Computed values

At the PBEsol level, SnSi<sub>7</sub>C<sub>8</sub> in Pm shows an orientationally averaged effective hole mass (harmonic average) of 0.661 mₑ, a Hill-averaged shear modulus G<sub>H</sub> of 163.6 GPa, a modulus of elasticity (Hill average) of 388.9 GPa, a Poisson's ratio ν<sub>H</sub> in the Hill approximation of 0.188 and a H<sub>V</sub> (empirical estimate) of 24.71 GPa.

According to LDA, Si5GeN8 in Pm (-3% biaxial strain in the (001) plane) has an orientationally averaged effective hole mass (harmonic average) of 1.253 mₑ.

According to PBEsol, ScInAlN3 in I4mm (remark: doubtful) has an orientationally averaged effective hole mass (harmonic average) of 0.589 mₑ.

According to PBEsol, K<sub>3</sub>TeF in Pm-3m has an orientationally averaged effective hole mass (harmonic average) of 0.649 mₑ.

At the PBEsol level, Al<sub>3</sub>GaAsSb<sub>3</sub> in Cm (-1% biaxial strain in the (100) plane) shows an orientationally averaged effective hole mass (harmonic average) of 0.141 mₑ, a strain energy per atom of 2.208 meV/atom and an average in-plane stress (tensile positive) of -1.269 GPa.

According to PBE, orthorhombic tridymite (silica) in C222<sub>1</sub> (-2% biaxial strain in the (001) plane) (remark: doubtful) has an orientationally averaged effective hole mass (harmonic average) of 2.424 mₑ.

According to r2SCAN, AlLuGa<sub>2</sub>O<sub>6</sub> in R3 (-1% uniaxial strain along [0001]) has an orientationally averaged effective hole mass (harmonic average) of 2.136 mₑ.

At the LDA level, potassium iodide in Pm-3m (+1.6% biaxial strain in the (110) plane) shows an orientationally averaged effective hole mass (harmonic average) of 0.776 mₑ, a strain energy per atom of 1.709 meV/atom and an average in-plane stress (tensile positive) of 0.462 GPa.

At the LDA level, Al<sub>2</sub>GaSc<sub>2</sub>N<sub>5</sub> in R-3m (on the lattice of Sc2InAl2N5) shows an orientationally averaged effective hole mass (harmonic average) of 0.634 mₑ.

According to SCAN, BiRbCs<sub>2</sub>F<sub>6</sub> in Fm-3m has an orientationally averaged effective hole mass (harmonic average) of 1.323 mₑ.

According to vdW-DF-C09, AlB<sub>3</sub>N<sub>4</sub> in Pmm2 (at 3 GPa) (remark: doubtful) has an orientationally averaged effective hole mass (harmonic average) of 1.173 mₑ.

At the PBE+D4 level, Ga<sub>3</sub>InSe<sub>2</sub>S<sub>2</sub> in P3m1 shows an orientationally averaged effective hole mass (harmonic average) of 0.289 mₑ.